Computed values

HSE06 on r²SCAN geometries run on low-density a-InGaZnO4 (ρ = 5.53 g/cm³), O atom (bonded to 1 In, 1 Ga and 2 Zn; 3.06 Å from the defect) at an O vacancy holding one H (charge +1; as H on metal; the missing O was bonded to 2 In and 1 Ga; nearest metals In at 2.1 Å, In at 2.2 Å, Ga at 2.9 Å, Zn at 3.8 Å and Zn at 4.1 Å) (remark: such values missed their lab check; a learned potential made the glass) finished: electric quadrupole coupling constant C_Q of the O-17 nucleus = -1.18 MHz